Crystal	Space group	System	Method	Result	observed
IrCuSbAs	P3m1	-	PET-OMat-S (machine-learned potential)	frequency of the lowest Γ-point optical mode (negative values denote imaginary frequencies) 70.73 cm^-1	-
2H-Si$_{0.5}$Ge$_{0.5}$	-	[1$\bar{1}$00] axis strained uniaxially by -1.5%	Tersoff (force field)	frequency of the lowest Γ-point optical mode (negative values denote imaginary frequencies) 126.7 cm^-1	-
Al3PAsSb	P3m1	+0.75% shear strain between [0001] and [11-20]	PET-OMAD-S (machine-learned potential)	frequency of the lowest Γ-point optical mode (negative values denote imaginary frequencies) 51.78 cm^-1	-
MgCuO2	Amm2, #38	-	MACE-MPA-0 (machine-learned potential)	frequency of the lowest Γ-point optical mode (negative values denote imaginary frequencies) 124.3 cm^-1	-
C	-	two-dimensional crystal	PBEsol	frequency of the lowest Γ-point optical mode (negative values denote imaginary frequencies) 874.9 cm^-1	-
ordered MoS$_{1.25}$Se$_{0.75}$	P3m1	(0001) in-plane biaxial strain of +1%	r2SCAN+D3(BJ)	frequency of the lowest Γ-point optical mode (negative values denote imaginary frequencies) 18.66 cm^-1	-
cubic CaZrO3	Pm-3m	-	PBE	frequency of the lowest Γ-point optical mode (negative values denote imaginary frequencies) -171.5 cm^-1; average high-frequency dielectric constant 4.644; orientationally averaged refractive index in the long-wavelength limit 2.155; signed birefringence (n$_{ε}$ − n$_{ω}$) 0.000	CaZrO3 (orthorhombic perovskite, Pnma): refractive index = 2.05 (at 589 nm, least principal value)
CdHgZn2S4	P3m1	+2% biaxial strain in the (10-10) plane	r2SCAN	frequency of the lowest Γ-point optical mode (negative values denote imaginary frequencies) 29.80 cm^-1	-
rock-salt NbC	Fm-3m	+2.25% biaxial strain in the (001) plane, other dimensions held	MEAM (force field)	frequency of the lowest Γ-point optical mode (negative values denote imaginary frequencies) 505.4 cm^-1	-
InAl$_{2}$GaN$_{3}$Sb	P1	-	SevenNet-l3i5 (machine-learned potential)	frequency of the lowest Γ-point optical mode (negative values denote imaginary frequencies) 46.91 cm^-1	-
ordered Si$_{0.625}$Ge$_{0.375}$	P$\bar{4}$3m	uniaxially strained by -2.25% along [110], zero transverse strain	SevenNet-0 (machine-learned potential)	frequency of the lowest Γ-point optical mode (negative values denote imaginary frequencies) 118.2 cm^-1	-
NiAs-type TiAs	P6$_{3}$/mmc	(0001) in-plane biaxial strain of +0.8%	PET-MAD-S 1.6 (machine-learned potential)	frequency of the lowest Γ-point optical mode (negative values denote imaginary frequencies) 186.6 cm^-1	-
Ni$_{3}$Sb	P6$_{3}$/mmc	-	PBEsol	frequency of the lowest Γ-point optical mode (negative values denote imaginary frequencies) 104.8 cm^-1	-
orthorhombic SiSe$_{2}$	Ibam	(001) in-plane biaxial strain of +1.5%	CHGNet 0.3.0+D3(BJ) (machine-learned potential)	frequency of the lowest Γ-point optical mode (negative values denote imaginary frequencies) 45.21 cm^-1	-
AlB$_{2}$P$_{2}$Sb	P3m1	-	PBE	frequency of the lowest Γ-point optical mode (negative values denote imaginary frequencies) 96.79 cm^-1	-
Li$_{2}$CS$_{3}$	P6$_{3}$/mcm	-	AM05	frequency of the lowest Γ-point optical mode (negative values denote imaginary frequencies) 51.57 cm^-1	-